First-principles data

At the r2SCAN level, orthorhombic strontium arsenide (Sr3As4) (Fdd2, No. 43) shows an ion-clamped dielectric constant (r²SCAN) of 9.56.